Computed values

Compound & Symmetry & Theory & Enthalpy of formation [eV per atom] \\
\hline
YMo$_4$N$_5$ (yttrium molybdenum nitride) & Pbcm & r²SCAN & -0.69 \\